{"compound": "MnP-type palladium monosilicide", "method": "MS-PBEl", "density of states within about 0.4 eV of the Fermi level [states/eV per atom]": 0.273}